DFT results

Crystal & Space group & Case & Functional & Remark & Result & observed \\
\hline
GeZr$_2$S$_3$Se$_3$ & P3m1 & - & vdW-DF2 & without LO-TO splitting & maximum zone-center phonon frequency (no LO-TO splitting) 300 1/cm & - \\
PN$_2$F$_5$ & P1 & under 3 GPa pressure & r2SCAN+D3(BJ) & doubtful & volume 13 Å^3/atom & - \\
MgCd$_2$ZnSO$_3$ & Pm & uniaxially strained by -0.8% along [010] & r2SCAN & - & min. optical phonon freq. at Γ (imag. as negative) 62.15 1/cm & - \\
WZrS$_2$Se$_2$ & P3m1 & - & optB88-vdW & - & mean density of states in a window of roughly ±0.2 eV centred on E$_F$ 0.300 states/eV per atom & - \\
TiNb$_2$MoN$_4$ & P3m1 & - & r2SCAN & - & mean density of states in a window of roughly ±0.2 eV centred on E$_F$ 0.433 states/eV per atom; Hill shear modulus 209.7 GPa; isotropic Young's modulus in the Voigt–Reuss–Hill (VRH) scheme 516.8 GPa; C11 549.1 GPa; C12 191.7 GPa; C13 167.5 GPa & - \\
galena (lead monosulfide) & - & +2% biaxial strain parallel to (111), zero out-of-plane strain & mTASK & - & calculated smallest valence-to-conduction band gap at the same k-point 1.605 eV & unstrained PbS (rocksalt, Fm-3m): smallest direct gap = 0.41 eV (300 K, direct) \\
ZnHgSSe & Cc & - & r2SCANh & - & calculated band gap E$_g$ 1.2 eV & - \\
Ge4RuP4 & P1 & +1.5% biaxial strain in the (001) plane & vdW-DF3-opt2 & - & calculated band gap E$_g$ 0.9 eV & - \\
GaB$_3$As$_3$Sb & P3m1 & - & PET-OMAD-S (machine-learned potential) & - & min. optical phonon freq. at Γ (imag. as negative) 49.47 1/cm & - \\
NaIrS$_2$ & P$\bar{3}$m1 & - & r2SCAN & - & volume 18 Å^3/atom & - \\
NaLiCdO$_2$ & P3m1 & (11$\bar{2}$0) plane strained biaxially by +1.5% & AM05 & - & strain energy 2.069 meV/atom; mean in-plane stress σ$_∥$ (positive = tensile) 1.712 GPa & - \\
MgIrSb & F$\bar{4}$3m & - & LDA & - & mean density of states in a window of roughly ±0.2 eV centred on E$_F$ 0.579 states/eV per atom; mean Fermi speed 7.025 10⁵ m/s; Hill shear modulus 40.39 GPa; isotropic Young's modulus in the Voigt–Reuss–Hill (VRH) scheme 109.7 GPa; C11 178.9 GPa; C12 102.8 GPa & - \\
Sr$_2$AuSb & P4/mmm & - & HSE06 & doubtful: it includes the strain energy of another functional's geometry & ΔE$_f$ -0.9 eV/atom & - \\
ZrSeS & Cm & - & rVV10 & - & highest zone-center phonon frequency of the computed cell 306.8 1/cm; E$_{mix}$ (ref. ZrS$_2$ and ZrSe$_2$, both P63mc) 3.929 meV/atom & - \\
Ba$_2$MgSeO$_6$ & Fm$\bar{3}$m & - & r2SCAN+D4 & without LO-TO splitting & maximum zone-center phonon frequency (no LO-TO splitting) 676 1/cm & - \\
Ga$_5$As$_4$Sb & I$\bar{4}$m2 & - & PET-MAD-S 1.6 (machine-learned potential) & - & volume 24 Å^3/atom & - \\
BaV$_2$F$_6$ & P$\bar{3}$1m & - & PBEsol & not the ground state & ΔE$_f$ -2.9 eV/atom & - \\
Ti4CoPd & P4/mmm & - & MACE-MPA-0 (machine-learned potential) & - & bulk modulus B 158 GPa & - \\
Hf$_2$ZrSnSe$_8$ & C2/m & - & r2SCAN+rVV10 & - & ΔE$_f$ -1.2 eV/atom & - \\
PdCuZnAl & P4mm & - & SCAN & - & volume 13 Å^3/atom & - \\
MgHgZn$_2$S$_4$ & P$\bar{4}$m2 & - & HSE06 & - & calculated band gap E$_g$ 2.4 eV & - \\
Zr$_8$AlGa & P4/m & - & LDA & - & mean density of states in a window of roughly ±0.2 eV centred on E$_F$ 1.257 states/eV per atom & - \\
Pb$_2$GeSn & P$\bar{4}$m2 & - & PBEsol & - & bulk modulus B 38 GPa & - \\
K2PbSe2O8 & R-3m & - & DD-RSH-CAM & - & calculated band gap E$_g$ 7.3 eV & - \\
InGa$_7$Se$_6$S$_2$ & P3m1 & under 1 GPa pressure & r2SCAN+D3(BJ) & - & relative change in volume ΔV/V$_0$ -3.167 % & - \\
YAgSSe & Cmm2 & - & DD-r2SCANH & - & calculated band gap E$_g$ 2.1 eV & - \\
N$_3$Cl (chlorine azide) & Cmc2$_1$ & under 2 GPa pressure & optB88-vdW & - & calculated smallest valence-to-conduction band gap at the same k-point 2.244 eV & - \\
Ti3CoIr2Al6 & Cmmm & at 5 GPa & r2SCAN & without LO-TO splitting & maximum zone-center phonon frequency (no LO-TO splitting) 398 1/cm & - \\
TiNbCN & P-3m1 & - & HSE12 & - & mean density of states in a window of roughly ±0.2 eV centred on E$_F$ 0.160 states/eV per atom & - \\
Co2SbAsS2 & P21 & - & HSE06 & - & ΔE$_f$ -0.4 eV/atom & - \\
NaLiCa$_2$SbP & Pm & - & LDA & doubtful: it includes the strain energy of another functional's geometry & ΔE$_f$ -0.9 eV/atom & - \\
AlB2-type niobium diboride & - & - & PBEsol & without LO-TO splitting & maximum zone-center phonon frequency (no LO-TO splitting) 807 1/cm & - \\